First-principles data

Nb₂IrCo₅ (Amm2, orthorhombic) / DFT-PBEsol / calculated electronic band gap 0.00 eV
Ta₂Si (P3̄m1, trigonal), -3% biaxial strain in the (10-10) plane, other dimensions held / DFT-PBEsol (remark: without LO-TO splitting) / ω_max(Γ) 466 cm-1
Rh₂Ni₃ (Immm, orthorhombic), -1% biaxial strain in the (100) plane / DFT-HSE06 / DOS within ~0.2 eV of E_F 0.353 states/eV per atom / spin polarisation in the vicinity of the Fermi level -38.83 % / largest local spin magnetic moment μ_spin 1.162 μB / strain energy -13.87 meV/atom / average of the two in-plane principal stresses (tension taken as positive) -1.562 GPa
CsNaH₂I₄ (I422, tetragonal) / DFT-HSE06 / ΔE_f -0.78 eV per atom
Sr₂AuAs (R3̄m, rhombohedral) / DFT-r2SCAN (remark: without LO-TO splitting) / ω_max(Γ) 152 cm-1
BaTiN2 (P4/nmm) / PET-OMat-S (machine-learned potential) / average volume per atom 16.4 A^3/atom
pyrochlore Cd₂Ta₂O₇ / DFT-r2SCAN / lowest q = 0 optical phonon frequency ν_opt (minus sign if imaginary) 41.97 cm-1 / relative permittivity ε_r (electronic contribution, averaged over directions) 5.152 / direction-averaged n(0) 2.270 / linear birefringence (e-ray index minus o-ray index) 0.000
In3Al2P2As3 (Imm2), +3% shear strain between [100] and [001] / DFT-HSE06 / calculated lowest direct bandgap 1.427 eV / strain energy 3.364 meV/atom / shear stress 1.435 GPa
PtNiSi (P3m1), +1.2% uniaxial strain along [1-100] / N12 / DOS within ~0.2 eV of E_F 0.433 states/eV per atom / strain energy 0.534 meV/atom / axial stress under uniaxial loading (tensile positive) 1.250 GPa
YScAl₂N₄ (C2/m, monoclinic), +4.5% biaxial strain in the (001) plane / DFT-r2SCAN / strain energy 35.40 meV/atom / average of the two in-plane principal stresses (tension taken as positive) 11.39 GPa
BaCu₂Si (R3̄m, rhombohedral) / MACE-MPA-0 (machine-learned potential) / single-crystal elastic constant C44 13.37 GPa / Poisson's ratio (Voigt–Reuss–Hill average) 0.281 / speed of sound (longitudinal, polycrystalline) 4.151 km/s / v_t (polycrystal) 2.293 km/s / Debye temperature Θ_D from the average sound velocity 271.1 K
Mg₂Ge₂PBiAs₂ (C2, monoclinic) / LMBJ / electron band mass 0.12 mₑ